Calculated properties

| compound | case | method | remark | result |
|---|---|---|---|---|
| a-InGaZnO₄:H_i | realization no. 3 of the 168-atom cell | DD-PBE0 + transition-state theory with r2SCAN prefactors | a learned potential made the glass; the activation energy is too high, to judge by measurements | E_a(D) of the defect (q = +1, 100–400 °C) 1.59 eV; log10 of the frequency factor D_0 for diffusion in cm²/s, charge +1, 100–400 °C -1.3 |
| H interstitial in amorphous In-Ga-Zn-O (In:Ga:Zn = 3:1:2) | realization no. 7 of the 168-atom cell | HSE06 + transition-state theory with r2SCAN prefactors | a learned potential made the glass; the activation energy is too high, to judge by measurements | E_a(D) of the defect (q = +1, 100–400 °C) 1.38 eV; log10 of the frequency factor D_0 for diffusion in cm²/s, charge +1, 100–400 °C -0.5 |
| an O vacancy in amorphous In-Ga oxide (In:Ga = 1:5) | 180-atom sample no. 3 | r2SCAN + transition-state theory | a learned potential made the glass; not checked against measurements; corrected for the glass's own relaxation | E_a(D) of the defect (q = +2, 100–400 °C) 1.54 eV; log10 of the frequency factor D_0 for diffusion in cm²/s, charge +2, 100–400 °C -2.3 |
| interstitial H in amorphous In-Ga-Zn oxide (In:Ga:Zn = 1:3:2) | 168-atom sample no. 2 | HSE06 + transition-state theory with r2SCAN prefactors | a learned potential made the glass; the activation energy is too high, to judge by measurements | E_a(D) of the defect (q = +1, 100–400 °C) 1.36 eV; log10 of the frequency factor D_0 for diffusion in cm²/s, charge +1, 100–400 °C -0.7 |
| an O vacancy in amorphous In-Ga oxide (In:Ga = 1:2) | 180-atom sample no. 8 | HISS + transition-state theory with r2SCAN prefactors | a learned potential made the glass; not checked against measurements; corrected for the glass's own relaxation; a lower path may be missing | E_a(D) of the defect (q = +2, 100–400 °C) 2.14 eV; log10 of the frequency factor D_0 for diffusion in cm²/s, charge +2, 100–400 °C -0.8 |
| oxygen vacancy in amorphous In–Ga–O (In:Ga = 2:1) | realization no. 8 of the 180-atom cell | HISS + transition-state theory with r2SCAN prefactors | a learned potential made the glass; not checked against measurements; the highest saddle's energy is only estimated | E_a(D) of the defect (q = +2, 100–400 °C) 1.54 eV; log10 of the frequency factor D_0 for diffusion in cm²/s, charge +2, 100–400 °C -0.9 |
| O-site vacancy in amorphous quaternary In–Ga–Zn–O, In:Ga:Zn = 1:3:6 | realization no. 8 of the 154-atom cell | DD-PBE0 + transition-state theory with r2SCAN prefactors | a learned potential made the glass; not checked against measurements | E_a(D) of the defect (q = +2, 100–400 °C) 1.13 eV; log10 of the frequency factor D_0 for diffusion in cm²/s, charge +2, 100–400 °C -1.4 |
| oxygen vacancy in amorphous In–Zn–O (In:Zn = 2:1) | realization no. 2 of the 168-atom cell | DD-PBE0 + transition-state theory with r2SCAN prefactors | a learned potential made the glass; not checked against measurements | E_a(D) of the defect (q = +2, 100–400 °C) 1.02 eV; log10 of the frequency factor D_0 for diffusion in cm²/s, charge +2, 100–400 °C -1.3 |
| an O vacancy in amorphous In2O3 | 180-atom sample no. 6 | DD-PBE0 + transition-state theory with r2SCAN prefactors | a learned potential made the glass; not checked against measurements; the highest saddle's energy is only estimated; corrected for the glass's own relaxation | E_a(D) of the defect (q = +2, 100–400 °C) 1.08 eV; log10 of the frequency factor D_0 for diffusion in cm²/s, charge +2, 100–400 °C -1.3 |
| oxygen vacancy in amorphous In–Zn–O (In:Zn = 1:2) | realization no. 6 of the 156-atom cell | r2SCAN + transition-state theory | a learned potential made the glass; not checked against measurements | E_a(D) of the defect (q = +2, 100–400 °C) 1.06 eV; log10 of the frequency factor D_0 for diffusion in cm²/s, charge +2, 100–400 °C -2.3 |
| hydrogen interstitial (H_i) in amorphous In-Ga oxide with In:Ga = 1:1 | mean over samples | HISS + transition-state theory with r2SCAN prefactors | a learned potential made the glass; the activation energy is too high, to judge by measurements | E_a(D) of the defect (q = +1, 100–400 °C) 1.56 eV |
| H interstitial in amorphous In-Ga-Zn-O (In:Ga:Zn = 10:1:1) | realization no. 3 of the 177-atom cell | r2SCAN + transition-state theory | a learned potential made the glass; the activation energy is too high, to judge by measurements | E_a(D) of the defect (q = +1, 100–400 °C) 1.20 eV; log10 of the frequency factor D_0 for diffusion in cm²/s, charge +1, 100–400 °C -1.3 |